Task: estimate the RPBE result for a lone Ta adatom at a step of V(110) whose edge runs along a close-packed row (remark: the same calculation in r2SCAN+rVV10 missed its lab check on metal adatoms; the adatom is metastable, as it's lower once it enters or rearranges the surface; the program warned about an electronic state).
Answer: step-foot adsorption energy, E_ads = E(slab+atom) − E(slab) − E(atom) -7.007 eV

Q: What does GGA-PBEsol give for a single W adatom at a B step (with a triangular microfacet) of Zr(0001) (remark: the same calculation in r2SCAN+rVV10 missed its lab check on metal adatoms; the adatom is metastable, as it's lower once it enters or rearranges the surface)?
A: The step-foot adsorption energy, E_ads = E(slab+atom) − E(slab) − E(atom) is -7.684 eV.

Q: What does RPBE give for a single Mo adatom at a close-packed step of Nb(110) (remark: the same calculation in r2SCAN+rVV10 missed its lab check on metal adatoms; the adatom is metastable, as it's lower once it enters or rearranges the surface; the slab's magnetism may be an artefact)?
A: The step-foot adsorption energy, E_ads = E(slab+atom) − E(slab) − E(atom) is -5.061 eV.

Task: estimate the r²SCAN+rVV10 result for one adsorbed gold atom at a step with a triangular microfacet (B type) on the (0001) surface of titanium (remark: this method missed its lab check on metal adatoms).
Answer: step-foot adsorption energy, E_ads = E(slab+atom) − E(slab) − E(atom) -4.905 eV

Task: estimate the RPBE result for one adsorbed nickel atom at a step with a triangular microfacet (B type) on the (111) surface of silver (remark: the same calculation in r2SCAN+rVV10 missed its lab check on metal adatoms).
Answer: step-foot adsorption energy, E_ads = E(slab+atom) − E(slab) − E(atom) -2.672 eV

Q: What does r²SCAN+rVV10 give for a single Fe adatom at a type-A step edge (square microfacet) of Ni(111) (remark: this method missed its lab check on metal adatoms)?
A: The step-foot adsorption energy, E_ads = E(slab+atom) − E(slab) − E(atom) is -4.876 eV.

Q: What does RPBE give for a single Bi adatom at a type-A step edge (square microfacet) of Hf(0001) (remark: the same calculation in r2SCAN+rVV10 missed its lab check on metal adatoms; the slab's magnetism may be an artefact)?
A: The step-foot adsorption energy, E_ads = E(slab+atom) − E(slab) − E(atom) is -4.014 eV.

Task: estimate the GGA-PBEsol result for one adsorbed indium atom at a step with a triangular microfacet (B type) on the (111) surface of aluminum (remark: the same calculation in r2SCAN+rVV10 missed its lab check on metal adatoms).
Answer: step-foot adsorption energy, E_ads = E(slab+atom) − E(slab) − E(atom) -2.915 eV

Task: estimate the r²SCAN+rVV10 result for a lone Pt adatom at a step of W(110) whose edge runs along a close-packed row (remark: this method missed its lab check on metal adatoms; the slab's magnetism may be an artefact).
Answer: step-foot adsorption energy, E_ads = E(slab+atom) − E(slab) − E(atom) -7.180 eV

Task: estimate the GGA-PBEsol result for one adsorbed cobalt atom at a step with a triangular microfacet (B type) on the (111) surface of iridium (remark: the same calculation in r2SCAN+rVV10 missed its lab check on metal adatoms).
Answer: step-foot adsorption energy, E_ads = E(slab+atom) − E(slab) − E(atom) -5.449 eV

Q: What does r²SCAN+rVV10 give for a single Al adatom at a close-packed step of fcc Co(100) (remark: this method missed its lab check on metal adatoms)?
A: The step-foot adsorption energy, E_ads = E(slab+atom) − E(slab) − E(atom) is -4.684 eV.

Q: What does RPBE give for a single In adatom at a type-A step edge (square microfacet) of Rh(111) (remark: the same calculation in r2SCAN+rVV10 missed its lab check on metal adatoms)?
A: The step-foot adsorption energy, E_ads = E(slab+atom) − E(slab) − E(atom) is -3.636 eV.

Q: What does GGA-PBEsol give for a single Au adatom at a type-A step edge (square microfacet) of Re(0001) (remark: the same calculation in r2SCAN+rVV10 missed its lab check on metal adatoms)?
A: The step-foot adsorption energy, E_ads = E(slab+atom) − E(slab) − E(atom) is -4.559 eV.

Task: estimate the r²SCAN+rVV10 result for a lone Co adatom at a step of Ta(110) whose edge runs along a close-packed row (remark: this method missed its lab check on metal adatoms; functionals disagree on its spin; the slab's magnetism may be an artefact).
Answer: step-foot adsorption energy, E_ads = E(slab+atom) − E(slab) − E(atom) -5.106 eV

Q: What does r²SCAN+rVV10 give for a lone Fe adatom at a step of Pt(100) whose edge runs along a close-packed row (remark: this method missed its lab check on metal adatoms; the program warned about an electronic state)?
A: The step-foot adsorption energy, E_ads = E(slab+atom) − E(slab) − E(atom) is -5.705 eV.

Task: estimate the r²SCAN+rVV10 result for one adsorbed zinc atom at a step with a triangular microfacet (B type) on the (111) surface of palladium (remark: this method missed its lab check on metal adatoms; the slab's magnetism may be an artefact).
Answer: step-foot adsorption energy, E_ads = E(slab+atom) − E(slab) − E(atom) -2.960 eV